Computed values

B2 ZrCu / DFT (r2SCAN) / density 7.40 g/cm3 / atomization energy per atom 4.90 eV/atom / total density of states (TDOS) at E_F 0.51 per eV per atom; vs experimental value: ZrCu (amorphous, metallic glass): density = 7.33 g/cm³